Simulation summary

Calculations on AuBe5-type UPt<sub>5</sub> with r²SCAN (remark: doubtful: the cell isn't fully relaxed) yield a N(E) within ~0.4 eV of E<sub>F</sub> of 1.325 states/eV per atom, a spin polarisation near the Fermi level of 70.52 % and a highest spin magnetic moment among all atomic sites of 1.363 Bohr magnetons. Calculations on Mg<sub>2</sub>TiAu<sub>3</sub> [P4/mmm, #123] with CHGNet 0.3.0 (machine-learned potential) yield an atomic volume of 17.8 Å³ per atom. Calculations on a hafnium-on-titanium substitution (Hf<sub>Ti</sub>) (11-fold site) in TiMnGe [Ima2, #46] (sublattice concentration 1/12) with GGA-PBEsol yield a ΔE<sub>sub</sub> of 0.14 eV. With r²SCAN, we obtain for the TiCoNi<sub>2</sub>Al<sub>2</sub>(010) surface [Cmmm, #65] (18.6 Å thick) a workfunction of 4.90 eV.